Simulation summary

A Zn atom (bonded to 4 O; 3.88 Å from the defect) at interstitial H (charge +1; as a hydroxyl; nearest metals Ga at 2.3 Å, Zn at 2.4 Å, Zn at 2.5 Å, Ga at 2.6 Å and Zn at 3.2 Å) in amorphous InGaZnO4 (cooled at 3 K/ps) was studied in DFT-r2SCAN (remark: not checked against measurements; a learned potential made the glass; without the cell's charged background, about 0.2 eV higher per unit of positive charge; with the core hole its sign may differ), where its initial-state Zn 1s binding-energy shift (relative to its element's mean in the defect-free film) equals -0.28 eV and its initial-state Zn 1s binding-energy shift (relative to the same atom without the defect) equals -0.04 eV.
The reaction [C2F3O2]* + HfCl4 → Cl* + [C2F3O2]HfCl3 at a full inhibitor layer of CF3COOH (bound by CF3COOH + OH* → C2O2F3* + H2O; 3.4 per nm²) on amorphous SiO$_{2}$ film surface with an areal OH density of 4.1/nm² (simulation cell cross-section 1.45 nm²) was studied in ωB97M-V//r²SCAN+rVV10 (remark: not checked against measurements; an unconfirmed saddle; one patch of a glass that a learned potential made; the slab has a lower form), where its transition-state energy (relative to the separated reactants) equals 0.51 eV and its activation barrier (from the adsorbed state) equals 1.30 eV.
A C atom (in C10H24MoN3; bonded to 3 H and C; one of 6 alike) of reacted Mo(NtBu)2(NMe2)2 (split into C10H24MoN3 (on Mo) and C2H6N (on Mo)) on Mo(110) (clean surface) (θ = 0.65 nm⁻²) was studied in r²SCAN+rVV10 (remark: other products may be lower), where its shortest bond length C-H equals 1.09 Å, its longest bond length C-H equals 1.11 Å, its bond length C-C equals 1.53 Å and its height above the adsorbate-free surface's top heavy atom equals 3.0 Å.
An In–H defect pair (In$_{Si}$–H$_{i}$) in Si (charge 0, C1 but nearly Cs symmetry, local vibrational mode: the highest of 2, mainly a stretch of Si-H) was studied in DFT-r2SCAN, where its share of the mode's kinetic energy (on the defect's H) equals 0.98 and its angle of the motion from a ⟨111⟩ direction (for the defect's H) equals 7 degrees.
Within r²SCAN on r²SCAN+rVV10 geometries, reacted acetylacetone (enol) (split into C5H7O2 (on Ga) and H (on N)) on clean (10$\bar{1}$0) surface of GaN (θ = 1.01 nm⁻²) (remark: other products may be lower) is found to have a shift of the vacuum level by the adsorbate (relative to the adsorbate-free surface) of -0.75 eV.
Within r²SCAN on r²SCAN+rVV10 geometries, an N atom (bonded to 2 C and Zr, and to Si of the surface) of intact adsorbed Zr(NMe2)4 on amorphous Si$_{3}$N$_{4}$ slab terminated by NH$_{2}$ (4.3 nm⁻²) and NH (4.3 nm⁻²) (θ = 0.86 nm⁻²) (remark: one small patch, and a learned potential made the glass; the surface is metastable, as it has a lower form; partly dissociated, with a bond stretched by over 18%; a bond of the surface opens) is found to have a Bader charge of N (ground state) of -1.50 e, a Bader charge of N (with the core hole, counting its charge) of -1.33 e and an adsorbate's gain of Bader electrons with the core hole (which overstates the charge transfer) of 0.17.
Within r²SCAN on r²SCAN+rVV10 geometries, a slab model of the monoclinic HfO$_{2}$ (100) surface (P21/c, free-standing, 6 cation layers) (HCl adsorbed on both faces, 1 per 27 Å² on each) (remark: not checked against measurements; sensitive to the arrangement of H) is found to have a magnitude of the difference between its faces' vacuum levels of 0.01 eV.
the formation of cyclo[CH(SiH)CHCHCHCH]* and H* from cyclo[CH(SiH$_{2}$)CHCHCHCH]* on the Sc/Si-terminated ScSi(010) slab (bulk axes c < a < b) was studied in rev-vdW-DF2 (remark: the program warned about an electronic state), where its Si-H distance in the transition state (breaking bond) equals 2.46 Å, its magnitude of the transition state's imaginary frequency (rigid slab) equals 390 cm-1, its net Bader charge on the adsorbate in the transition state equals -1.22 e and its zero-point correction to the forward barrier equals -0.11 eV.
the reaction Co(CH3CH(CH2)CH3)(tmeda)Cl* → Co(tmeda)Cl* + CH3CH(CH2)CH3* on Al/Co-terminated CoAl(110) (tmeda: tetramethylethylenediamine) was studied in RPBE//rev-vdW-DF2 (remark: a bond is so stretched that an adsorbate may be little more than its pieces; the barrier may be far too high, as the path may not begin at the reactant's lowest pose), where its activation barrier from the adsorbed reactant equals 0.50 eV.
the reaction Al(Me-amd)(CH3)* → Al(CH3)* + Me-amd* on Ru(10-15) (Me-amd: N,N'-dimethylacetamidinate) was studied in optB88-vdW//rev-vdW-DF2 (remark: the same calculation in rev-vdW-DF2 missed its lab check; no saddle, as the path falls straight to the products), where its energy of the proposed path's top above the adsorbed reactant equals 0.03 eV.
CO adlayer on Si-terminated TaSi$_{2}$(10$\bar{1}$2) (cell cross-section 1.53 nm^2) was studied in RPBE//rev-vdW-DF2 (remark: not checked against measurements; lies above a mixture of thinner and denser layers in rev-vdW-DF2), where its mean adsorption energy per adsorbate (negative if bound) (7.9 per nm²) equals -0.51 eV.
the cleavage of the Si–C bond in Si(OH)$_{3}$-CH$_{2}$SiH$_{3}$ (model cluster for SiC or SiCO) by aqueous OH⁻ (with 6 extra explicit water molecules and 1 M etchant, via an associative route) was studied in PBE0-D3(BJ)/SMD//B3LYP-D4 (remark: this method missed its lab check; the change with temperature is unreliable; B3LYP-D4 and ωB97M-V disagree, so the saddle may be misplaced), where its log10 of the Eyring rate per bond in s⁻¹ (80 °C, 1 mol/L of etchant) equals -4.5.
An O atom (neighbours Zn at 1.88 Å (which has 3 O), Zn at 2.01 Å (5 O), Zn at 2.12 Å (4 O), In at 2.16 Å (5 O); 2.63 Å from the defect) at interstitial H (charge 0; as H on metal; nearest metals Zn at 1.7 Å, In at 2.2 Å, Zn at 2.3 Å, Zn at 2.7 Å and In at 3.2 Å) in a-InZnO (In:Zn = 1:2) was studied in HSE06 on r²SCAN geometries (remark: a learned potential made the glass; the structure isn't a minimum in HSE06; this form is never the stable one in HSE06), where its isotropic ¹⁷O hyperfine coupling equals -11.2 MHz, its principal ¹⁷O hyperfine value (smallest in size) equals 8.9 MHz, its principal ¹⁷O hyperfine value (middle in size) equals 9.4 MHz and its principal ¹⁷O hyperfine value (largest in size) equals -51.9 MHz.
Within r²SCAN+rVV10, wz-GaN:Li,Hf with 2.08% Li and 4.17% Hf as percentages of all cation sites (unstressed single-domain crystal, disorder represented by a single Ga$_{45}$Hf$_{2}$LiN$_{48}$ quasirandom cell) (remark: not checked against measurements) is found to have an elastic constant C11 of 342 GPa, an elastic constant C12 of 134 GPa, an elastic constant C13 of 103 GPa, an elastic constant C33 of 365 GPa and an elastic constant C44 of 91 GPa.
the reaction Ti(CH3CH(CH3)O)2* → Ti(CH3CH(CH3)O)(CH3C(CH3)O)* + H* on Al-terminated Al3Ti(110) was studied in harmonic transition-state theory on optB88-vdW//rev-vdW-DF2 (remark: the same calculation in rev-vdW-DF2 missed its lab check on barriers; the program warned about an electronic state; the barrier may be too low, as DFT didn't follow the whole path), where its log10 of the backward rate constant in s⁻¹ (300 °C, per site at unit coverages) equals 10.3.
polar orthorhombic (Pca21) HfO2 with Ca on 3.12% of the cation sites and compensating vacancies on 1.56% of the O sites (clamped to the polar phase's (001) plane at +1% biaxial strain, in its own lowest orientation, one quasi-random Hf31CaO63 cell) was studied in r²SCAN+rVV10, where its mean Bader charge of Ca equals 1.58 e, its mean Bader charge of Hf equals 2.73 e and its mean Bader charge of O equals -1.37 e.
the gas-phase reaction e + WF$_{5}$(NCO) → NCO⁺ + WF$_{5}$ + 2e was studied in PBE0-D3(BJ)//ωB97X-D3(BJ) (remark: not checked against measurements), where its thermochemical threshold energy at 0 K equals 15.50 eV.
the chromium–rhenium neutral-atom pair in isolation (energetically most favorable electronic state identified) was studied in scalar-relativistic r²SCAN, where its highest occupied orbital energy (0.3 Å apart) equals -5.15 eV, its highest occupied orbital energy (0.35 Å apart) equals -6.32 eV, its highest occupied orbital energy (0.4 Å apart) equals -4.83 eV, its highest occupied orbital energy (0.45 Å apart) equals -3.69 eV, its highest occupied orbital energy (0.5 Å apart) equals -3.49 eV and its highest occupied orbital energy (0.6 Å apart) equals -2.50 eV.
Within ωB97X-D3(BJ), the gas-phase reaction MoF$_{6}$ + HCl → MoClF$_{5}$ + HF is found to have a reaction entropy at 298 K and 1 bar of 12.1 J/(mol K) and a zero-point contribution to the reaction enthalpy of 3.6 kJ/mol.
Within r²SCAN+rVV10, GeH4 adsorbed on bare Si0.5Ge0.5(100), with buckled dimers (p(2×2)) (1.22 nm² cell) (remark: one random arrangement of the alloy) is found to have a change in the cell's dipole moment on adsorption (positive if its positive end points outward) of 0.29 e Å, a zero-point correction to the adsorption energy of 0.03 eV and a harmonic entropy of adsorption (250 °C, 1 bar) of -126 J/(mol K).
the homogeneous gas reaction Al(CH$_{3}$)$_{2}$Cl + SiH$_{2}$ → Al(SiH$_{2}$CH$_{3}$)(CH$_{3}$)Cl (bond insertion) was studied in r²SCAN-D4//ωB97X-D3(BJ), where its reaction enthalpy at 298 K equals -240.3 kJ/mol.
An Al–vacancy defect pair (Al$_{Zn}$–V$_{Zn}$) in ZnO (charge +1, spin 1, about Cs symmetry, nucleus: Zn with 4 O at 1.94 to 2.00 Å, 2.0 Å from the atom with the most spin, mean of 2 alike, the lower in isotropic coupling's size of 2 such) was studied in DD-PBE0 on HSE06 geometries (remark: the isotropic part lacks core polarization), where its isotropic ⁶⁷Zn hyperfine coupling a equals -9.34 MHz and its axial ⁶⁷Zn hyperfine coupling b (A∥ = a + 2b) equals -0.92 MHz.
the triply charged cation [Fe(CH$_{5}$N)(H$_{2}$O)$_{5}$]³⁺ in water (octahedral, sextet, ligand bound by 1 amine N; ligand, in any protonation state: methylamine) was studied in ωB97M-V/SMD//B3LYP-D4 with no outer waters, where its intrinsic atomic orbital charge on Fe equals 1.99 e, its intrinsic atomic orbital charge on the methylamine ligand equals 0.24 e, its mean intrinsic atomic orbital charge per water ligand equals 0.15 e, its intrinsic atomic orbital charge on the most positive H equals 0.459 e and its spin population on Fe equals 4.39.
CH$_{3}$NH adspecies on the Al termination of CuAl$_{2}$(001) (theta phase) was studied in rev-vdW-DF2, where its net Bader charge on the adsorbate equals -0.91 e, its work function change on adsorption (one adsorbate per 1.46 nm²) equals -0.37 eV and its highest harmonic wavenumber of the adsorbate equals 3266 cm-1.
Within r²SCAN+rVV10, the reaction In-O + H2O → In-OH + H-O of one molecule with one In-O bond in In$_{2}$O$_{3}$ in non-crystalline form (one typical site with d(In–O) = 2.15 Å, CN(attacked In) = 5 O, CN(leaving O) = 4 In, ∠In–O–In = 96°, 102° and 110° to this bond) (remark: a learned potential made the glass; other bonds change too; the molecule falls apart with no barrier; the attacked bond doesn't fully break; counted from a lower form of the glass) is found to have a zero-point correction to the reaction energy (from the free gas and the empty glass) of 0.15 eV.
a Si dangling bond (backed by two Si and one O) near the interface of HfO2/SiO2 on Si(001) (0.5 Å into the Si from interface 4, the lower (001) face of Si against SiO2, total charge 0, reaction: Si-H + H′2 → Si-H′ + HH′) was studied in DFT-r2SCAN (remark: one path at one site in one model; the same calculation in HSE06 missed its lab check), where its reverse barrier equals 2.29 eV.
Within RPBE//r²SCAN+rVV10, the ligand transfer F* + GeCl4 → Cl* + GeFCl3, which hands Cl to a top Al atom (originally bonded to 3 O and 3 F) on fluorinated α-Al$_{2}$O$_{3}$(0001), θ(F) = 15.3 nm⁻² (1.37 nm^2 surface supercell) (remark: r2SCAN+rVV10 missed its lab check on barriers; a lower path may exist; a surface atom is also pulled from its site) is found to have an activation barrier (from the adsorbed state) of 3.58 eV, a transition-state energy (relative to the separated reactants) of 3.74 eV, a reverse barrier (from the adsorbed products) of 1.52 eV and an overall barrier (largest rise from any state to a later one, desorption included) of 3.74 eV.
Within RPBE//r²SCAN+rVV10, the reaction 1/2 N2(g) → N(surface) on N-covered Ir(111) at a coverage of 11.8 N atoms/nm², starting from the clean surface (0.76 nm^2 surface supercell) (remark: r2SCAN+rVV10 missed its lab check) is found to have a mean reaction energy (from zero up to this coverage) of 0.94 eV and a mean reaction energy (from 7.9 per nm² up to this coverage) of 1.65 eV.
Within RPBE + harmonic transition-state theory on rescaled r²SCAN geometries and vibrations, F diffusing interstitially in TaN [#187] (along [001], the fastest diffusion direction) (remark: not checked against measurements; a lower path may have been missed) is found to have a log10 of the diffusivity in m²/s (100 °C) of -50.9, a log10 of the diffusivity in m²/s (400 °C) of -30.9, a log10 of the diffusivity in m²/s (800 °C) of -21.6, an activation energy of diffusion (Arrhenius slope at 400 °C) of 3.33 eV and a log10 of the diffusion prefactor D0 in m²/s (400 °C) of -5.9.
the dissociation of adsorbed SiCl$_{2}$F$_{2}$ into adsorbed SiClF$_{2}$ and adsorbed Cl on the Si-terminated (021) surface of C49-TiSi$_{2}$ (indexed with a < c < b) was studied in rev-vdW-DF2 (remark: this method missed its lab check; the saddle is mainly another motion than the bond's breaking), where its activation barrier from the adsorbed reactant equals 0.50 eV and its energy of the transition state relative to the gas-phase reactant equals 0.21 eV.
Within PBE0-D3(BJ)//ωB97X-D3(BJ), gaseous pyrimidine is found to have a vertical ionization energy of 9.59 eV.
An As dopant on an Al site in AlN (charge +2, atom: Al with 4 N at 1.86 to 1.97 Å, 3.2 Å from the defect) was studied in PBEsol ΔSCF on r²SCAN geometries (remark: such values missed their lab check, which had only other elements), where its core-level Al 2p binding-energy shift (relative to the perfect crystal) equals 1.12 eV.